Calculated properties

formula	symmetry	method	C33 [GPa]	C44 [GPa]	Poisson's ratio (Voigt–Reuss–Hill average)	polycrystalline longitudinal sound velocity [km/s]	polycrystalline transverse sound velocity [km/s]	θD from the mean sound velocity [K]
MgRh6Si4	P-6m2	PBEsol	278.3	107.8	0.328	6.331	3.201	444.3